Relaxed structures from a DFT study of Cu at the Σ5 (310)[001] symmetric tilt grain boundary in bcc W

They can include metastable forms and reference structures, such as a clean host or a free molecule. Learned potentials proposed many of the starting structures, and made any amorphous part.

A slab (CuW130), relaxed in r2SCAN with the first 15 atoms held:
131
Lattice="7.9225 5.0106 0 -7.9225 5.0106 0 0 0 37.97" pbc="T T F"
W -0.352 1.51 18.25
W -5.105 6.521 18.25
W -1.937 6.521 18.25
W 1.232 6.521 18.25
W 4.401 6.521 18.25
W -6.332 4.482 19.484
W -3.163 4.482 19.484
W 0.006 4.482 19.484
W 3.174 4.482 19.484
W 6.343 4.482 19.484
W 0.369 1.511 20.71
W -4.384 6.522 20.71
W -1.216 6.522 20.71
W 1.953 6.522 20.71
W 5.122 6.522 20.71
W -6.625 5.442 6.495
W -3.456 5.442 6.495
W -0.287 5.442 6.495
W 2.882 5.442 6.495
W 6.051 5.442 6.495
W -5.043 3.557 7.308
W -1.874 3.558 7.308
W 1.295 3.558 7.308
W 4.464 3.558 7.308
W -0.29 8.568 7.308
W -0.288 1.517 8.281
W -5.041 6.528 8.281
W -1.872 6.527 8.281
W 1.296 6.527 8.281
W 4.465 6.527 8.281
W -6.624 4.505 9.32
W -3.455 4.505 9.32
W -0.286 4.505 9.32
W 2.883 4.505 9.32
W 6.052 4.505 9.32
W -1.871 2.497 10.306
W 1.298 2.497 10.306
W -3.455 7.507 10.306
W -0.286 7.507 10.306
W 2.883 7.507 10.306
W -0.29 0.503 11.309
W -5.043 5.513 11.309
W -1.875 5.513 11.309
W 1.294 5.513 11.309
W 4.463 5.513 11.309
W -3.462 3.513 12.31
W -0.293 3.513 12.31
W 2.876 3.513 12.31
W -1.878 8.524 12.31
W 1.291 8.524 12.31
W -1.872 1.507 13.316
W 1.297 1.507 13.316
W -3.456 6.518 13.316
W -0.287 6.518 13.316
W 2.882 6.518 13.316
W -5.04 4.517 14.317
W -1.871 4.517 14.317
W 1.298 4.517 14.316
W 4.467 4.517 14.317
W -0.287 9.527 14.317
W -3.46 2.518 15.303
W -0.291 2.518 15.304
W 2.878 2.518 15.304
W -1.876 7.529 15.304
W 1.293 7.529 15.303
W -6.628 5.506 16.316
W -3.459 5.506 16.316
W -0.29 5.506 16.316
W 2.879 5.506 16.316
W 6.048 5.506 16.316
W -5.039 3.518 17.336
W -1.87 3.518 17.337
W 1.299 3.518 17.336
W 4.468 3.518 17.336
W -0.285 8.529 17.336
W -4.456 3.519 21.631
W -1.286 3.519 21.631
W 1.883 3.519 21.632
W 5.051 3.519 21.631
W 0.298 8.53 21.631
W -2.866 5.505 22.648
W 0.303 5.505 22.65
W 6.64 5.505 22.648
W -6.035 5.506 22.65
W 3.471 5.506 22.65
W -2.866 2.517 23.66
W 0.304 2.517 23.66
W 3.472 2.517 23.66
W -1.281 7.528 23.66
W 1.888 7.528 23.659
W -1.285 4.514 24.649
W 5.054 4.514 24.649
W -4.454 4.514 24.651
W 1.885 4.514 24.652
W 0.301 9.524 24.651
W -1.285 1.506 25.643
W 1.884 1.506 25.648
W -2.869 6.517 25.644
W 0.301 6.517 25.65
W 3.468 6.517 25.65
W -2.866 3.51 26.656
W 0.305 3.509 26.659
W 3.471 3.509 26.658
W -1.28 8.521 26.656
W 1.888 8.518 26.658
W 0.304 0.497 27.66
W -4.45 5.508 27.661
W -1.274 5.503 27.653
W 1.889 5.499 27.667
W 5.051 5.504 27.653
W -1.29 2.503 28.628
W 1.887 2.498 28.648
W -2.858 7.515 28.628
W 0.306 7.507 28.649
W 3.469 7.507 28.649
W -6.038 4.509 29.671
W -2.87 4.521 29.671
W 0.303 4.514 29.694
W 3.465 4.514 29.694
W 6.638 4.521 29.671
W -1.28 6.541 30.644
W 5.045 6.543 30.645
W 0.248 1.561 30.671
W -4.403 6.572 30.672
W 1.884 6.573 30.676
W -1.336 3.441 31.47
W 1.887 3.381 31.485
W 5.113 3.441 31.47
W -4.437 3.455 31.5
W 0.288 8.464 31.5
Cu -6.038 5.445 32.276
